Simulation summary

trigonal Hg$_2$Sc$_3$Hf$_3$SnN$_5$ in No. 156 (nonmagnetic calculation) was studied in r²SCAN, where its mass density equals 10.05 g/cm^3, its E$_{coh}$ per atom equals 5.77 eV atom⁻¹ and its N(E$_F$) equals 0.251 per eV per atom.
monoclinic Fe$_{24}$TeS$_{47}$ in No. 6 was studied in HSEsol, where its computed bandgap energy equals 2.39 eV.
chalcopyrite copper indium sulfide was studied in r²SCAN+rVV10, where its mass density equals 4.81 g/cm^3, its energy above the convex hull of competing phases equals -33 meV atom⁻¹ and its E$_{coh}$ per atom equals 3.87 eV atom⁻¹. Experiment gives it a density of 4.71 g/cm³ (chalcopyrite).
Within vdW-DF3-opt2, hexagonal In$_3$W$_2$Se$_7$ in No. 174 is found to have a magnetization M of 0.00 μB per atom.
Within r²SCAN, the (110) face of orthorhombic TiTa$_2$WP$_4$ in No. 25 is found to have a specific surface energy of 2.27 J/m^2.
Within r²SCAN+rVV10, trigonal SrIr$_2$P$_2$ in No. 154 is found to have a magnetization M of 0.00 μB per atom.
Within r²SCAN+U, tetragonal Ba$_3$Cu$_3$Sc$_4$O$_{12}$ in No. 140 is found to have a mass density of 5.44 g/cm^3 and an energy above the convex hull of competing phases of -25 meV atom⁻¹.
Within r²SCAN, monoclinic Sc$_5$Zr$_7$Ni$_8$Cu$_4$Sn$_{12}$ in No. 8 is found to have a Young's modulus (Y) of 169 GPa.